Calculated properties

ZnF$_{2}$ surface with (110) orientation, reaction Zn* + 2 F* + 2 NMe3(g) → Zn vacancy + ZnF2(NMe3)2(g) at a top Zn atom (originally bonded to 5 F), 1.65 nm² cell | r2SCAN+rVV10 (remark: not checked against measurements) | overall ΔE per removed atom 1.81 eV
β-ZrF$_{4}$(100) decorated with a single ZrF$_{4}$ unit, reaction Zr* + 4 F* + 2 NMe3(g) → ZrF4(NMe3)2(g) at the added Zr atom (originally bonded to 6 F), 1.54 nm² cell | ωB97M-V//r2SCAN+rVV10 (remark: not checked against measurements) | overall ΔE per removed atom -0.16 eV
fluorinated ($\bar{1}$11)-oriented slab of monoclinic HfO$_{2}$ with 18.3 × 10¹⁴ fluorine atoms per cm², reaction Hf* + 4 F* + 2 SiH4(g) → Hf vacancy + HfH2F2(g) + 2 SiH3F(g) at a top Hf atom (originally bonded to 6 F; already out on the surface, 6.3 Å from its lattice site), in a rebuilt form of the surface, 1.31 nm² cell | RPBE//r2SCAN+rVV10 (remark: r2SCAN+rVV10 missed its lab check on which materials etch; the surface has many rebuilt forms, and lower ones may exist; the surface is metastable, as it has a lower form) | overall ΔE per removed atom 3.12 eV
β-ZrF$_{4}$(100) surface, reaction Zr* + 4 F* + 3 Hdmae(g) → Zr vacancy + ZrF(dmae)3(g) + 3 HF(g) (dmae = 2-dimethylaminoethoxide) at a top Zr atom (originally bonded to 6 F), 1.54 nm² cell | HSE06-D3(BJ)//r2SCAN+rVV10 (remark: r2SCAN+rVV10 missed its lab check on which materials etch) | overall ΔE per removed atom 3.28 eV
MnCl2(10-14), reaction Mn* + 2 Cl* + CH3CN(g) → Mn vacancy + MnCl2(CH3CN)(g) at a top Mn atom (originally bonded to 5 Cl), 1.58 nm² cell | ωB97M-V//r2SCAN+rVV10 (remark: not checked against measurements) | overall ΔE per removed atom 2.21 eV
bulk ScF3 [Pm-3m], etch reaction ScF3(s) + 3 H2O(g) → Sc(OH)3(g) + 3 HF(g) | HSE06-D3(BJ)//r2SCAN+rVV10 (remark: only r2SCAN+rVV10 has a lab check's verdict) | overall ΔE per removed atom 5.51 eV
GaF3(01-12) with one added GaF3 unit, reaction Ga* + 3 F* + 3 HCOOH(g) → Ga(HCOO)3(g) + 3 HF(g) at the added Ga atom (originally bonded to 6 F), 2.01 nm² cell | rev-vdW-DF2//r2SCAN+rVV10 (remark: r2SCAN+rVV10 missed its lab check on which materials etch) | overall ΔE per removed atom 1.63 eV
periodic bulk crystal of CoO [Fm-3m], etch reaction CoO(s) + 2 HCl(g) + 2 CO(g) → CoCl2(CO)2(g) + H2O(g) | HSE06-D3(BJ)//r2SCAN+rVV10 (remark: only r2SCAN+rVV10 has a lab check's verdict; another spin state is close in energy) | overall ΔE per removed atom -0.61 eV
periodic bulk crystal of HfF$_{4}$ [C2/c], etch reaction HfF4(s) + H2O(g) → HfF3(OH)(g) + HF(g) | rev-vdW-DF2//r2SCAN+rVV10 (remark: only r2SCAN+rVV10 has a lab check's verdict) | overall ΔE per removed atom 2.45 eV
SnF$_{4}$ surface with (001) orientation, reaction Sn* + 4 F* + N2H4(g) → Sn vacancy + SnF4(N2H4)(g) at a top Sn atom (originally bonded to 6 F), 1.65 nm² cell | HSE06-D3(BJ)//r2SCAN+rVV10 (remark: not checked against measurements) | overall ΔE per removed atom 2.74 eV
periodic bulk crystal of PdCl$_{2}$ [Pnnm], etch reaction PdCl2(s) + 2 THF(g) → PdCl2(THF)2(g) | rev-vdW-DF2//r2SCAN+rVV10 (remark: only r2SCAN+rVV10 has a lab check's verdict) | overall ΔE per removed atom 0.39 eV
fluorinated rutile SnO$_{2}$(110) surface with F coverage of 9.3 nm⁻², reaction Sn* + 4 F* + 2 Zn(C2H5)2(g) → Sn vacancy + SnF2(C2H5)2(g) + 2 ZnF(C2H5)(g) at a top Sn atom (originally bonded to 5 O and 1 F), 1.29 nm² cell | ωB97M-V//r2SCAN+rVV10 (remark: r2SCAN+rVV10 missed its lab check on which materials etch; sensitive to the slab's thickness) | overall ΔE per removed atom 4.39 eV
periodic bulk crystal of CaF$_{2}$ [Fm-3m], etch reaction CaF2(s) + 2 HCOOH(g) → Ca(HCOO)2(g) + 2 HF(g) | RPBE//r2SCAN+rVV10 (remark: only r2SCAN+rVV10 has a lab check's verdict) | overall ΔE per removed atom 2.63 eV
periodic bulk crystal of InF$_{3}$ [R-3c], etch reaction InF3(s) + CH3SH(g) → InF2(SCH3)(g) + HF(g) | HSE06-D3(BJ)//r2SCAN+rVV10 (remark: only r2SCAN+rVV10 has a lab check's verdict) | overall ΔE per removed atom 2.73 eV
periodic bulk crystal of CuCl [F-43m], etch reaction CuCl(s) + NMe3(g) → CuCl(NMe3)(g) | ωB97M-V//r2SCAN+rVV10 (remark: only r2SCAN+rVV10 has a lab check's verdict) | overall ΔE per removed atom 0.48 eV
bulk Ga2O3 [C2/m], etch reaction 1/2 Ga2O3(s) + 3 HCl(g) + N2H4(g) → GaCl3(N2H4)(g) + 1.5 H2O(g) | ωB97M-V//r2SCAN+rVV10 (remark: only r2SCAN+rVV10 has a lab check's verdict) | overall ΔE per removed atom -1.43 eV